Simulation summary

formula	symmetry	system	theory	γ_surf [J/m²]
Pt₃Ba(112̄0) slab	R3̄m	film thickness 6.8 Å	PET-OMat-S (machine-learned potential)	1.2